DFT-PBEsol predicts that the (110) surface of Ta4NbMo5 in P4/mmm (4.5 Å film) has an E$_{surf}$ of 3.00 J/m2.

PET-OMat-S (machine-learned potential) gives the Cr$_{3}$Fe$_{3}$GeAs$_{2}$(10$\bar{1}$0) surface in P$\bar{6}$2m (d$_{slab}$ = 10.2 Å) an E$_{surf}$ of 1.65 J/m2.

DFT-HSE06 predicts that the Sc$_{4}$InGaN$_{2}$(11$\bar{2}$0) surface in P$\bar{6}$m2 (d$_{slab}$ = 6.4 Å) (remark: doubtful: it includes the strain energy of another functional's geometry) has an E$_{surf}$ of 1.47 J/m2.

DFT-PBEsol gives the La$_{2}$Sb(100) surface in I4/mmm (d$_{slab}$ = 4.6 Å) an E$_{surf}$ of 0.92 J/m2.

EAM (force field) predicts that the PtAu$_{5}$Cu$_{6}$(001) surface in Immm (d$_{slab}$ = 17.7 Å) has an E$_{surf}$ of 1.29 J/m2.

DFT (LDA) predicts that the Hf$_{2}$Ir(100) surface in I4/mmm (d$_{slab}$ = 4.9 Å) (remark: doubtful: it includes the strain energy of another functional's geometry) has an E$_{surf}$ of 3.13 J/m2.

DFT-PBEsol predicts that the Mn$_{8}$Co(101) surface in I4/mmm (d$_{slab}$ = 6.2 Å) (remark: doubtful) has an E$_{surf}$ of 3.46 J/m2.

PET-MAD-S 1.6 (machine-learned potential) gives the (0001) surface of Mg3Au2Ag2 in R-3m (13.4 Å film) an E$_{surf}$ of 1.03 J/m2.

BEEF-vdW predicts that the Ni$_{3}$Fe(110) surface in P4/mmm (d$_{slab}$ = 5.2 Å) (remark: doubtful: it includes the strain energy of another functional's geometry) has an E$_{surf}$ of 2.22 J/m2.

DFT-PBEsol gives the CoV(110) surface in Pm$\bar{3}$m (d$_{slab}$ = 8.1 Å) an E$_{surf}$ of 2.43 J/m2.

PBEsol+D3(BJ) gives the Au$_{3}$GeSb(010) surface in P$\bar{1}$ (d$_{slab}$ = 12.4 Å) (remark: doubtful: it includes the strain energy of another functional's geometry) an E$_{surf}$ of 1.15 J/m2.

DFT-PBEsol gives the Pd$_{3}$In$_{2}$Sb(100) surface in Cmcm (d$_{slab}$ = 12.2 Å) an E$_{surf}$ of 1.14 J/m2.

r2SCAN+rVV10 gives the (001) surface of TiCo4Ge6 in I-42m (12.7 Å film) (remark: doubtful: it includes the strain energy of another functional's geometry) an E$_{surf}$ of 1.67 J/m2.

HISS gives the (010) surface of MgPt2Si2 in C2/m (10.3 Å film) (remark: doubtful: it includes the strain energy of another functional's geometry) an E$_{surf}$ of 2.20 J/m2.

SevenNet-0 (machine-learned potential) predicts that the Pt$_{3}$Au(110) surface in Pmmm (d$_{slab}$ = 9.1 Å) has an E$_{surf}$ of 1.27 J/m2.

DFT-PBEsol gives the CaRhBi(010) surface in Pnma (d$_{slab}$ = 7.0 Å) an E$_{surf}$ of 1.00 J/m2.

BEEF-vdW gives the Hf$_{3}$Rh$_{2}$PdAl$_{3}$(10$\bar{1}$0) surface in P$\bar{6}$2m (d$_{slab}$ = 6.2 Å) (remark: doubtful: it includes the strain energy of another functional's geometry) an E$_{surf}$ of 2.14 J/m2.

DFT-r2SCAN gives the NaGeBiTe$_{3}$(11$\bar{2}$0) surface in P3m1 (d$_{slab}$ = 10.8 Å) an E$_{surf}$ of 0.35 J/m2.

OFR2 gives the TiVWMn(110) surface in F$\bar{4}$3m (d$_{slab}$ = 10.6 Å) (remark: doubtful: it includes the strain energy of another functional's geometry) an E$_{surf}$ of 2.78 J/m2.

MS-B86bl gives the Ta$_{5}$Au(100) surface in Cmmm (d$_{slab}$ = 5.1 Å) (remark: doubtful: it includes the strain energy of another functional's geometry) an E$_{surf}$ of 2.70 J/m2.

optB86b-vdW predicts that a (100) slab of Pb₃SSeTe in C2/m (13.0 Å slab) (remark: doubtful: it includes the strain energy of another functional's geometry) has an E$_{surf}$ of 0.49 J/m2.

HISS+SOC gives the TaRh$_{2}$Zn(100) surface in I4/mmm (d$_{slab}$ = 4.1 Å) (remark: doubtful: it includes the strain energy of another functional's geometry) an E$_{surf}$ of 2.46 J/m2.

DFT-PBEsol gives the CoPSe(001) surface in Pbca (d$_{slab}$ = 16.6 Å) an E$_{surf}$ of 0.82 J/m2.

SevenNet-l3i5 (machine-learned potential) gives the (11-20) surface of LaAuAs in P63/mmc (8.8 Å film) an E$_{surf}$ of 0.62 J/m2.